At the DFT-HSE06 level, the As$_\text{Ga}$ defect in GaP (defect charge of +2) shows a distance between As and its 4 nearest P neighbours of 2.35 angstrom and a harmonic arsenic–phosphorus stretch constant for the 4 closest phosphorus atoms of 6.5 eV/Å². At the DFT-r2SCAN level, interstitial As in zinc-blende BP (space group F-43m) (charge -1) shows an As–P distance to the 2nd nearest P atom of 2.53 angstrom, a bond-stretching force constant between arsenic and its 2nd closest phosphorus atom of 4.3 eV/Å², an As–P distance (3rd nearest P atom) of 2.57 angstrom and an As–P stretching force constant for the 3rd nearest P atom of 4.3 eV/Å².